Simulation summary

* AlF3 in its bulk form in R-3c, etch reaction AlF3(s) + H2(g) → AlHF2(g) + HF(g): rev-vdW-DF2//r2SCAN+rVV10 (remark: only r2SCAN+rVV10 has a lab check's verdict) overall reaction energy per atom removed 4.35 eV
* H_i defect in amorphous In-Ga-Zn oxide, cation ratio In:Ga:Zn = 3:2:1, H sitting 1.67 Å from the Zn it is bonded to, first O neighbour of H at 2.22 Å, defect in the 0 charge state: r²SCAN (remark: a learned potential made the glass) H Bader charge -0.15 e
* amorphous Si2N2O (1.7 NH2/nm², 3.4 OH/nm², 3.4 NH/nm²), reaction N-H* + GeCl4 → N-GeCl3* + HCl, at a gas pressure of 10 Pa, in a 1.18 nm² simulation cell: transition-state theory on rev-vdW-DF2//r2SCAN+rVV10 (remark: this method missed its lab check on sticking probabilities; includes a surface proton's move; its edge-sharing tetrahedra may be unusually reactive; one patch of a glass that a learned potential made; the slab has a lower form) Arrhenius activation energy for reaction from the adsorbed state (250 °C) 0.64 eV, decadic logarithm of the rate coefficient in s⁻¹ for reaction out of the adsorbed state at 250 °C 6.5
* unimolecular decomposition of AlFI(g) to AlF(g) and I(g): CCSD(T)//ωB97X-D3(BJ) (remark: not checked against measurements) bond dissociation energy at 0 K 1.37 eV
* monoclinic HfO2 in P21/c, Ni on Hf's site, charge -1, spin 1/2, about C1 symmetry, nucleus: Ni with 6 O at 1.86 to 2.22 Å, part of the defect and with the most spin: PBEsol on HSE06 geometries (remark: transition-metal guests' couplings missed their lab check; the ground state is unsure; the orbital term is left out, and may be large) ⁶¹Ni anisotropic hyperfine interaction constant b (A∥ = a + 2b) -64.5 MHz
* amorphous InGaZnO4, O atom (bonded to 1 In and 2 Ga; 2.89 Å from the defect) at an O vacancy (charge 0; the missing O was bonded to 1 Ga and 3 Zn; nearest metals Zn at 1.7 Å, Zn at 1.8 Å, Ga at 1.8 Å, Zn at 2.6 Å and In at 3.4 Å): r²SCAN (remark: such values missed their lab check; a learned potential made the glass) nuclear quadrupole coupling constant C_Q of ¹⁷O 5.74 MHz, quadrupolar asymmetry parameter ηQ 0.62
* single Zn atom on free-standing ML h-BN with an B-rich 5-7 tilt grain boundary (B-B bonds, misorientation 21.8°), at the saddle point for penetration through the sheet: r2SCAN+rVV10 height above the mid-plane of the sheet 0.39 angstrom, net Bader charge of Zn 0.66 e, m_Hirshfeld(Zn) 0.00 μB, total magnetic moment 0 μB, shortest Zn-N distance 1.80 angstrom, shortest Zn-B distance 1.86 angstrom
* 2D In2S3 monolayer of the α-In2Se3 structure type, +1% equibiaxial strain, relaxation seeded with a polar structure, top/bottom metal coordination 6/4: r²SCAN (remark: not checked against measurements) lattice const. 3.928 angstrom, thickness d (outermost atomic plane to outermost atomic plane) 6.29 angstrom, height of the middle anion above the metals' mean 0.384 Å, OOP 2D polarization (positive when pointing up) -14.16 pC/m, out-of-plane electrostatic potential difference Δφ, vacuum above minus below -1.599 V, mean in-plane 2D stress (positive if tensile) 1.14 N/m